Simulation summary

HSE06 gives a near-interface V_C for SiO2 on polar-face 4H-SiC (model 3) (1.2 Å from the SiO2/4H-SiC(0001) interface (Si face, interface 1), on the SiC side, site bonded to 4 Si) (remark: one site in one model; not converged with the cell's size; this method missed its lab check) an effective correlation energy U (charge -1) of 0.09 eV.